amorphous InGaZnO4, In atom (with a share of the trapped electrons; neighbours O at 2.18, 2.22, 2.25, 2.25 and 2.34 Å; nearest metal In at 3.04 Å; 5.46 Å from the defect) at interstitial H (charge -1; as a hydroxyl; nearest metals Zn at 2.6 Å, Zn at 2.7 Å, In at 2.7 Å, In at 2.9 Å and Zn at 3.4 Å) | DFT (r2SCAN) (remark: such values missed their lab check, which had only other elements; a learned potential made the glass; it may ionize in a larger cell; metals trap two of the electrons, and in HSE06 such forms are almost never as stable as charge +1) | C_Q(¹¹⁵In) 157 MHz | quadrupolar asymmetry 0.23